amorphous InGaZnO4 of low density (5.53 g/cm³), O atom (bonded to 2 In and 2 Zn; to 2 In and 1 Zn without the defect; 3.33 Å from the defect) at an O vacancy (charge +2; the missing O was bonded to 2 In and 1 Ga; nearest metals In at 2.1 Å, In at 2.5 Å, Ga at 2.6 Å, Ga at 3.2 Å and Zn at 3.6 Å) by LAK on r2SCAN geometries (remark: such values missed their lab check; a learned potential made the glass; includes a lasting rearrangement of the glass) -> oxygen-17 quadrupolar coupling C_Q 2.70 MHz